Calculated properties

We ran r²SCAN on In5As3S3 (Cm) and found that its volume per atom is 28.1 Å³ per atom.
We ran r²SCAN on MgBe2As2 (P-3m1) and found that its ρ_calc is 4.02 g/cm³, its energy relative to competing phases is -55 meV per atom and its cohesive energy per atom is 3.45 eV per atom.
When CsLi2BS3 (Pnma) is calculated with Boltzmann equation in r²SCAN, the wave-like tunneling fraction of the lattice thermal conductivity at room temperature from the Boltzmann transport equation with r2SCAN is 35.63 %, the κ_L,max/κ_L,min at room temperature (r2SCAN, BTE) is 1.23, the minimum over directions of the lattice thermal conductivity κ_l at room temperature from r2SCAN Boltzmann transport is 0.55 W m⁻¹ K⁻¹, the average phonon linewidth-to-frequency ratio at room temperature from the Boltzmann transport equation with r2SCAN is 5.99 % and the average lattice thermal conductivity at room temperature (r2SCAN) is 0.604 W m⁻¹ K⁻¹.
When Ag2GaAlTe4 (I-4) is calculated with r²SCAN, the K_0 is 47 GPa.
We ran r²SCAN on the (101) surface plane of ruthenium dioxide (RuO2) (P42/mnm) and found that its surface energy is 1.60 J/m².
When alpha-tantalum hemicarbide (P-3m1) (gap: HSE06) is calculated with Meep, on r²SCAN, the mask-induced best-focus difference between two pitches is 5.6 nm and the dense-line contrast of the mask is 96.1 %.
When V6CrGe (Pm-3) is calculated with r²SCAN, the maximum on-site magnetic moment is 1.86 Bohr magnetons, the saturation magnetization is 0.01 T, the magnitude of the spin polarisation of the Fermi-level density of states is 22 % and the FM stabilisation energy against the most favourable competing order is 95 meV per magnetic atom.
We ran r²SCAN on Y2Zr2N3(0001) (R-3m) and found that its surface energy is 1.66 J/m².
When Zr8Al(001) (I4/mmm) is calculated with r²SCAN, the surface energy is 1.63 J/m².
When Li3Zn2F7 (Cmc21) is calculated with r²SCAN, the calculated band gap is 5.20 eV.
We ran r²SCAN on Cs2AgAlCl6 (Fm-3m) and found that its volume per atom is 26.8 Å³ per atom.
When tin(II) hydroxychloride (Sn(OH)Cl) (P-1) is calculated with an optimally tuned hybrid with spin-orbit coupling, the calculated band gap is 4.28 eV.